Computed values

DFT (r2SCAN) gives the La_Ba defect (4-fold site) in barium gallium antimonide Ba5Ga2Sb (space group Fmmm, orthorhombic) (1 in 20) a lattice constant a of 12.27 Å, a cell parameter along the b axis of 12.30 Å, a unit-cell edge length c of 16.90 Å, an average bond length at the dopant site (4 nearest neighbors) of 3.378 Å and a volumetric strain based on volume per atom of -1.045 %.
hybrid DFT (HSE06) predicts that SrMg2Sb2O8 (space group P-3, trigonal) (remark: doubtful) has a hole eff. mass (directional harmonic avg.) of 6.411 mₑ.